First-principles data

| compound | space group | case | functional | remark | result |
|---|---|---|---|---|---|
| HgGa2Se2 (010) surface | C2/m | slab thickness = 7.5 Å | DFT (LDA) | - | computed lowest direct band-gap energy E_dir 0.748 eV |
| In2Te (010) surface | Cmcm | slab thickness = 19.4 Å | DFT-HSE06 | - | DOS within ~0.2 eV of EF 0.279 states/eV per atom |
| TiS | P-6m2 | - | DFT-r2SCAN | - | DOS within ~0.4 eV of EF 0.274 states/eV per atom |
| ordered ZnSe0.125Te0.875 | Pmm2 | - | r2SCAN+D3(BJ)-ATM | - | mean atomic volume 27.4 Å³ per atom |
| ZnMoO4 | P2/c | (110) surface, 10.8 Å film | DFT-PBEsol | - | specific surface energy 0.61 J/m² |
| SnGe11 | P-4m2 | neutral germanium vacancy defect (site 1 of 6), supercell of 24 atoms, under germanium-rich conditions | LAK | doubtful: it includes the strain energy of another functional's geometry | defect formation energy 2.73 eV |
| ZrTaC2 (100) surface | P4/nmm | slab thickness = 4.8 Å | DFT-r2SCAN | - | WF 3.60 eV |
| ordered ScOCl0.5Br0.5 | Pmm2 | two-dimensional structure, 1L | rVV10 | - | ΔEf -3.06 eV per atom |
| Cu3Si | Pmmn | neutral Cu vacancy (site 2 of 2), 32-atom cell | r2SCAN+D3(BJ) | - | DOS within ~0.4 eV of EF 0.270 states/eV per atom |
| Hf2Ta2C3 | P-1 | neutral Ta-on-Hf antisite, 35-atom cell, from the pure elements | DFT-r2SCAN | - | defect formation energy 0.70 eV |
| TiMo2Ge6 | C222 | neutral molybdenum vacancy defect, 36-atom simulation cell, with respect to the elemental phases | r2SCAN+SOC | doubtful: it includes the strain energy of another functional's geometry | defect formation energy 1.83 eV |
| La3Rh2CuIn3 | P31m | neutral copper-on-indium antisite defect, 27 atoms per supercell | DFT-HSE06 | - | DOS within ~0.4 eV of EF 0.526 states/eV per atom |